DFT results

We ran r2SCAN molecular dynamics on the Si knock-on in SiO2 (α-quartz type, PKA coordinated by 4 O, 180-atom supercell, 0 K, recoil direction [-0.41 0.18 0.24 -1], 51° from the direction to a bonded neighbor, impact parameter 1.2 Å with the O atom 1.1 Å ahead, PKA energy 32.6 eV, single trajectory) and found that its PKA displacement magnitude Δr(t = 37.91 fs) is 3.28 Å, its PKA displacement magnitude Δr(t = 56.02 fs) is 3.62 Å, its PKA displacement magnitude Δr(t = 84.11 fs) is 3.34 Å, its PKA displacement magnitude Δr(t = 124.62 fs) is 2.87 Å, its PKA displacement magnitude Δr(t = 184.76 fs) is 2.77 Å and its PKA displacement magnitude Δr(t = 275.79 fs) is 2.78 Å. When a complex of Mg replacing Si and an O interstitial defect in 4H-SiC (4H polytype, charge +1, spin 1/2, on the quasi-cubic site of Si, about C1 symmetry, nucleus: Si with 4 C at 1.86 to 1.88 Å, 1.86 Å from the atom with the most spin, the higher in isotropic coupling's size of 2 such) is calculated with PBEsol on HSE06 geometries, the net unpaired spin inside the atomic Voronoi polyhedron is 0.006 electrons. When a C atom (in C5H5Mg; bonded to H, 2 C and Mg; one of 5 alike) of reacted MgCp2 (split into C5H5Mg (on Pd) and C5H5 (on Pd)) on pristine palladium (111) substrate (θ = 0.95 nm⁻²) is calculated with PBEsol ΔSCF on r2SCAN+rVV10 geometries (remark: not checked against measurements; other products may be lower; a charge-transfer final state, so the main line may lie higher), the core-level C 1s binding-energy shift (relative to C bonded to H, 2 C and Mg in gaseous MgCp2, after adding the adsorbate-free surface's work function) is -0.62 eV. When the reaction Ti(cyclo[CCHCHCHCH])(Cp)* → Ti(Cp)* + cyclo[CCHCHCHCH]* on N/Ti-terminated TiN(100) is calculated with rev-vdW-DF2, the length of the breaking Ti-C bond in the transition state is 3.50 Å, the magnitude of the imaginary vibrational wavenumber at the saddle point, slab kept rigid is 98 cm⁻¹, the Bader charge on the adsorbate in the transition state (net) is -0.52 e and the zero-point vibrational energy correction to the forward reaction barrier is -0.11 eV.